Simulation summary

At the r2SCAN molecular dynamics level, the recoil ejection of HfCl2 from the surface of monoclinic HfO2(-111) with a hydroxylated surface of 2.3 μ1-OH and 2.3 bridging OH per nm², in which 3.1 OH per nm² were replaced by Cl (E_kick = 18.42 eV away from the surface along its normal, on HfCl2 as a whole incl. bridging ligands, single run, 5 Hf-O and 3 Cl-Hf anchoring bonds, Hf 1.83 Å below the topmost atom, 1.31 nm² cell, 0 K, fragment tracked as kicked atoms with attached ligands, dissociated ones removed) shows a kinetic energy of the departing fragment along the normal (at 152.8 fs) of 1.82 eV, a kinetic energy of the departing fragment along the normal (at 203.8 fs) of 0.90 eV and a kinetic energy of the departing fragment along the normal (at 268.3 fs) of 0.79 eV.